Computed values

r2SCAN+rVV10 predicts that the ligand transfer F* + AlH(CH3)2 → H* + AlF(CH3)2, which hands H to a top Hf atom (originally bonded to 6 F) on (100) surface of HfF₄ (1.52 nm² surface cell) has a r(H-Hf) at the TS, bond formed of 1.86 Å, a r(Al-F) at the TS, bond formed of 1.78 Å, an Al-H separation at the saddle point (bond broken in the reaction) of 2.50 Å, a F-Hf separation at the saddle point (bond broken in the reaction) of 2.12 Å and a lower limit of the imaginary vibrational frequency at the transition state of 132 cm⁻¹.